DFT results

When a Bi(Se) center (site 4 of 5) in CdHg₃ZnSe₅ in Imm2 (site fraction 1/15) is calculated with WC (remark: doubtful: it includes the strain energy of another functional's geometry), the substitutional energy is 2.20 eV.
We ran r²SCAN on a Tl(In) center in La₂Ir₄InGa₃ in P-4m2 (site fraction 1/4) and found that its substitutional energy is 1.04 eV.
We ran MACE-MPA-0 (machine-learned potential) on a W(Nb) center (site 2 of 2) in Hf₂Nb₃C₅ in C2/m (site fraction 1/9) and found that its substitutional energy is 1.26 eV.
We ran BEEF-vdW on a Mg(Ni) center in fcc nickel (site fraction 1/27) and found that its substitutional energy is -0.20 eV.
When an In(Ga) center in a sheet of GaBNP (site fraction 1/8) is calculated with PET-OMat-S+D3(BJ) (machine-learned potential), the substitutional energy is 0.96 eV.
We ran MACE-MPA-0 (machine-learned potential) on a Pd(Rh) center (8-fold site) in ScRh₄Ga₃ in R-3m (site fraction 1/16) and found that its substitutional energy is 0.37 eV.
When Mg substituting for Si in orthorhombic PtSi in Pnma (1 in 16) is calculated with GGA-PBEsol, the substitutional energy is -0.56 eV.
We ran HSE on Zn substituting for Al (site 4 of 5) in La2AgAl7 in P4mm (1 in 28) and found that its substitutional energy is -0.20 eV.
When an As(Se) center in Cu₂PdGeSe₄ in I-42m (site fraction 1/16) is calculated with r2SCAN+rVV10 (remark: doubtful: it includes the strain energy of another functional's geometry), the substitutional energy is 0.51 eV.
When S substituting for Se (site 2 of 3) in NiV2Se6 in C2/m (1 in 18) is calculated with BEEF-vdW (remark: doubtful: it includes the strain energy of another functional's geometry), the substitutional energy is -0.33 eV.
We ran vdW-DF-C09 on a Sb(Sn) center (next to 5 Se and 1 Te) in Sn₂Se₃Te in Pm (site fraction 1/8) (remark: doubtful: it includes the strain energy of another functional's geometry) and found that its substitutional energy is 0.57 eV.
When Sn substituting for As in Bi4As2Se3 in P-3m1 (1 in 8) is calculated with r2SCAN+D3(BJ), the substitutional energy is 1.26 eV.